Computed values

compound & symmetry & system & method & remark & result \\
\hline
alpha-quartz SiO$_{2}$ & P3$_{2}$21, #154 & complex formed by a phosphorus-on-silicon substitution and a fluorine-on-oxygen substitution, charge -2, atom: Si with 3 O at 1.67 to 1.72 Å, 1 F at 1.71 Å and 1 P at 2.44 Å, 1.2 Å from the defect & r2SCAN & - & Bader charge of Si (ground state) 2.90 e; change in the Bader charge of Si (from the perfect crystal) -0.33 e \\
pristine α-Al$_{2}$O$_{3}$(0001) & - & Si atom (in I3Si; bonded to 3 I, and to O of the surface) of reacted SiI4 (split into I3Si (on Al and O) and I (on Al)), surface coverage 0.73 nm⁻² & r2SCAN on r2SCAN+rVV10 geometries & other products may be lower & Bader charge of Si (ground state) 2.30 e; Bader charge of Si (with the core hole, counting its charge) 1.31 e; adsorbate's gain of Bader electrons with the core hole (which overstates the charge transfer) 0.32 \\